A Ge_i center in silicon (charge +2, atom: Si with 4 Si at 2.35 to 2.45 Å and 1 Ge at 2.50 Å, 2.5 Å from the defect) was studied in r²SCAN ΔSCF (remark: such values missed their lab check; one k-point can split like atoms by about 0.3 eV; the frozen core may make Si's shifts 10 to 20% too large), where its change in silicon 2p binding energy from its perfect-crystal value equals 1.04 eV, its initial-state term of ΔE_B(Si 2p) (defective minus perfect crystal) equals 1.17 eV and its core-hole screening component of the silicon 2p XPS chemical shift vs. the defect-free crystal equals -0.13 eV.
Within r²SCAN ΔSCF on HSE06 geometries, a Si atom (bonded to 1 H at 1.48 Å and 3 Si at 2.31 to 2.35 Å; 0.9 Å into the Si from the interface) in a stack of SiO2 on Si(110) (remark: atoms' shifts narrowly missed their lab check; one small model of the interface; the frozen core made Si's shifts 12% too large in test molecules) is found to have a Si 2p XPS peak shift towards higher binding energy from the average position inside the elemental silicon of -0.23 eV.
Within PBEsol ΔSCF on HSE06 geometries, a Si atom (bonded to 4 O at 1.56 to 1.76 Å; 0.0 Å from the defect's centre; 4.3 Å into the amorphous SiO2 from the interface at the Si face (0001) of 4H-SiC) at a Si dangling bond (backed by three O) (charge +1; 4.3 Å into the amorphous SiO2 from the interface at the Si face (0001) of 4H-SiC) in a stack of SiO2/4H-SiC structure with polar interfaces (remark: atoms' shifts narrowly missed their lab check; one small model of the interface; the frozen core made Si's shifts 12% too large in test molecules) is found to have a Si 2p CLS vs. the same atom with the defect absent of 2.24 eV, a Si 2p core-level shift in the initial-state approximation, with respect to the same atom in the absence of the defect of 2.26 eV and a final-state contribution to the Si 2p core-level shift relative to the same atom without the defect of -0.02 eV.